Simulation summary

Calculations on a neutral Be monovacancy (11-fold site) in Be₄B (P4/nmm, tetragonal) (40-atom supercell, B-rich conditions) with PET-OMat-S (machine-learned potential) yield a formation energy of 1.0 eV.

Calculations on a neutral Nb monovacancy (site 2 of 4) in Nb₄VC₂N₃ (Amm2, orthorhombic) (relative to the pure elements, supercell of 50 atoms) with SevenNet-l3i5 (machine-learned potential) yield a formation energy of 2.7 eV.